Crystal & Symmetry & System & Functional & Remark & Result \\
\hline
α-alumina & - & $\mathrm{Mg_{Al}}$–$\mathrm{Si_{Al}}$ complex, lowest formation energy configuration for each q & HSE06 hybrid DFT & not checked against measurements & minimum principal component of the elastic dipole tensor for q = 0 (positive = expansive) 1.4 eV; second-largest principal component of the elastic dipole tensor for charge state 0 (positive if the defect expands the lattice) 1.4 eV; P$_1$ in the 0 charge state (elastic dipole principal values ordered P$_1$ ≥ P$_2$ ≥ P$_3$, positive for dilatation of the crystal) 1.5 eV \\
GaAs (gallium arsenide) & - & $\mathrm{Si_{Ga}}$–$\mathrm{Zn_{Ga}}$ complex, lowest formation energy configuration for each q & HSE06 hybrid DFT & - & Ω$_{rel}$ at q = 0 -4.3 Å3; biaxial strain coefficient of the defect formation energy ((001) plane, tensile positive), lowest value over all orientations, charge state 0 19 meV/%; biaxial strain coefficient of the defect formation energy ((001) plane, tensile positive), highest value over all orientations, charge state 0 24 meV/%; rate of change of the formation energy with uniaxial-stress tensile strain along [110], q = 0, lowest value over orientations 9 meV/%; strain sensitivity of the defect formation energy under [110] uniaxial tensile stress, signed maximum over orientations (q = 0) 12 meV/% \\
gaseous HfCl3(NHMe) & - & name: trichloro(methylamido)hafnium & binary-encounter-Bethe (BEB) theory on G0W0 levels//ωB97X-D3(BJ) & not checked against measurements & ionization rate constant K$_{iz}$ for Maxwellian electrons at T$_e$ = 2 eV 3.7e-16 m³/s; ionization rate constant K$_{iz}$ for Maxwellian electrons at T$_e$ = 3 eV 3.6e-15 m³/s; ionization rate constant K$_{iz}$ for Maxwellian electrons at T$_e$ = 5 eV 2.6e-14 m³/s; ionization rate constant K$_{iz}$ for Maxwellian electrons at T$_e$ = 10 eV 1.4e-13 m³/s \\
AlN (aluminum nitride) & - & point defect $\mathrm{Na_{Al}}$, μ$_i$ = μ$_i$(pure element) for every species & HSE06 hybrid DFT & not checked against measurements & formation energy ΔE$_f$ with the Fermi level at the center of the bandgap 5.56 eV; lowest-formation-energy charge state at midgap -2 e; E$_{form}$ at the VBM (q = +1) 7.10 eV; E$_{form}$ at the VBM (q = 0) 8.00 eV; E$_{form}$ at the VBM (q = -1) 9.34 eV; E$_{form}$ at the VBM (q = -2) 11.16 eV \\
β-silicon carbide & - & $\mathrm{P_{Si}}$–$\mathrm{v_{Si}}$ complex, 3C polytype, charge 0, spin 3/2, about Cs symmetry, nucleus: Si with 4 C at 1.84 to 1.90 Å, 3.72 Å from the atom with the most spin, mean of 2 alike & r2SCAN on HSE06 geometries & - & ∫(ρ↑ − ρ↓) dV over the atom's Voronoi cell 0.005 electrons \\
β-Si3N4(0001) with 6.0 NH2 and 6.0 NH per nm² & - & band of the bend of CH bonded to two C and Ru (mixed with the skeletal bend at CH bonded to two C and Ru; the 4th highest in wavenumber of 4 such; 6 modes per cell) at the reacting site after the step N-H* + Ru(EtCp)(dmpd) → N-Ru(EtCp)* + Hdmpd (dmpd = 2,4-dimethylpentadienyl), 1.5 nm² cell & rev-vdW-DF2 & such values missed their lab check in r2SCAN+rVV10; the product may have lower forms & intensity-weighted average harmonic wavenumber 837 cm^-1 \\
Ti-O bond scission by aqueous OH⁻ in Ti(OH)$_3$-OSi(OH)$_3$ (a model cluster for Ti silicate) & - & microsolvated by 3 additional H2O, c(etchant) = 1 mol/L, bond hydrolysis & ωB97M-V/C-PCM//B3LYP-D4 & this method missed its lab check; the vibrations don't confirm a saddle; the metal has fewer neighbors than in many solids, so may react far more easily than its film; the metal may hold too few waters; ωB97M-V's barriers on metals are below measured ones; forms with a further bridge, which can be much lower, were left out & Δ‡G at 25 °C (greatest increase from the reactants or any preceding local minimum) 32.1 kJ mol⁻¹; base-10 logarithm of the per-bond Eyring rate in s⁻¹ at 25 °C and an etchant concentration of 1 mol L⁻¹ 7.2 \\
2H-tungsten diselenide & - & $\mathrm{Cl_{Se}}$–$\mathrm{O_{Se}}$ complex, 2H polytype, at the measured lattice, charge +1, C3v symmetry, local vibrational mode: the 4th highest of 4, mostly of atoms other than the defect's O and Cl, in a phonon gap & r2SCAN meta-GGA & its lab check passed, but had no case like this & ν$_{harm}$ 160 cm^-1 \\
amorphous In-Ga-O with In:Ga = 1:1 & - & O atom (bonded to 3 In and 1 Ga; 3.83 Å from the defect) at interstitial H (charge -1; as a hydroxyl; nearest metals Ga at 2.6 Å, In at 2.7 Å, In at 2.9 Å, In at 2.9 Å and Ga at 2.9 Å) & HSE06 on r2SCAN geometries & such values missed their lab check; a learned potential made the glass; metals trap two of the electrons, and in HSE06 such forms are almost never as stable as charge +1 & ¹⁷O C_Q -1.50 MHz \\
3R-molybdenum disulfide & R3m, no. 160 & point defect $\mathrm{Mg_{Mo}}$ & HSE06 hybrid DFT & a lower state may be missing & lower limit of the stable charge states -2 e \\
InGaZnO$_4$ in a low-density amorphous state at 4.75 g/cm³ & - & O vacancy holding one H (charge 0; as H on metal; the missing O was bonded to 3 In; nearest metals In at 2.3 Å, In at 2.3 Å, In at 3.0 Å, Zn at 3.2 Å and Ga at 3.2 Å) & HSE06 hybrid DFT & not checked against measurements; a learned potential made the glass; a separate and much higher structure than the next lower charge's & E(q) − [E(q+1) + E(q−1)]/2 (positive means charge state q is never stable) 1.01 eV \\
initially bare Ag(111), after adsorbing 4.6 N per nm² & - & 0.86 nm² cell & r2SCAN+rVV10 & a rebuilt layer, which a real surface needn't reach; this method missed its lab check on level shifts & Φ 4.79 eV; modification-induced work function change, ΔΦ 0.29 eV \\
AlCl3 adsorbed on Al-terminated γ-TiAl(110) precovered with 6.6 I per nm² & - & 1.37 nm² cell & RPBE//rev-vdW-DF2 & may include a further rebuilding of the surface; a rough estimate, and no saddle; the path's top lies elsewhere & energy barrier for the molecule to penetrate the adlayer, relative to the gas phase 3.01 eV \\
hydroxylated rutile SnO2(110), with 4.7 terminal OH and 4.7 bridging OH per nm² & - & ordered monolayer of the aminosilane C12H29NSi (O-H* + R-SiMe2(NMe2) → O-SiMe2R* + HNMe2, R = octyl), Γ = 3.11 molecules nm⁻², 2/cell & BEEF-vdW on rev-vdW-DF2 geometries & this kind of calculation missed its lab check; sensitive to the slab's thickness; such changes were mostly too negative & work function shift ΔΦ on coating (vacuum-level step, excluding band bending) -0.38 eV \\
α-cristobalite SiO$_2$(101) surface with 4.9 single silanol groups per nm² & - & band of the C-H stretch of CH bonded to two C and Hf (8 modes per cell) at the reacting site after the step O-H* + Hf(MeCp)2Me(OMe) → O-Hf(MeCp)2Me* + MeOH, cell covering 1.6 square nanometres & r2SCAN+rVV10 & such values missed their lab check in r2SCAN+rVV10; the product may have lower forms & intensity-weighted average harmonic wavenumber 3220 cm^-1; Morse-estimated fundamental ν$_{01}$ 3095 cm^-1; harmonic frequency ω of the deuterated analog (D for H) 2387 cm^-1 \\
hydroxylated monoclinic HfO$_2$(001) surface (7.6 bridging OH/nm²) & - & surface O atom (bonded to H and 2 Hf, and to Ta of the adsorbate; 0.1 Å above the adsorbate-free surface's top heavy atom) beside the adsorbed product of the step O-H* + Ta(NtBu)(NEt2)3 → O-Ta(NtBu)(NEt2)2* + HNEt2, θ = 0.95 nm⁻² & HSE06 ΔSCF on r2SCAN+rVV10 geometries & its lab check passed, but had no case like this; the product may have lower forms & O 1s binding energy (referenced to the vacuum level of the adsorbate-free surface, calibrated to one measured line) 537.30 eV; ΔE$_B$(O 1s) relative to the substrate line 1.99 eV \\